Simulation summary

| crystal | space group | theory | remark | result |
|---|---|---|---|---|
| tetragonal Ba24Co7O36(NO4) | P-4m2, tetragonal | r2SCAN+U | the magnetic order is undecided | net magnetic moment 0.1 μB per atom |
| γ2-AuZn3 (2 1 1) surface | - | r2SCAN | - | work function 4.2 eV |